Simulation summary

Crystal; Space group; Case; Theory; Remark; Result
orthorhombic AlBiInSb; Pmm2; -; HSE06; -; atomic volume 33.5 Å³/atom
cubic Ba₂LuO₆P; Fm3̄m; (001) biaxial strain, ε = +0.8%; HSE06; -; softest optical mode frequency at q = 0 (negative if unstable) 134.3 1/cm
orthorhombic As₄GaIn₄P; Imm2; -; HSE06; -; enthalpy of formation -0.36 eV atom⁻¹
Ti6Rh2MnCo3; I4mm; -; r²SCAN; doubtful; "Hill shear modulus 82.92 GPa; VRH-averaged elastic modulus E 215.8 GPa; highest zone-center phonon frequency of the computed cell 315.3 1/cm; ΔE_mix vs. P4/mmm Ti₃RhCo₂ and P4/mmm Ti₃RhMn₂ -5.737 meV/atom; isotropic Poisson ratio (VRH) 0.301; polycrystalline longitudinal sound velocity 6.312 km/s"